First-principles data

CaBaAsH in No. 186 | r²SCAN+rVV10 | average Bader volume of Ba: 30.3 Å³ | average Bader volume of Ca: 15.9 Å³ | average Bader volume of As: 49.3 Å³ | average Bader volume of H: 16.1 Å³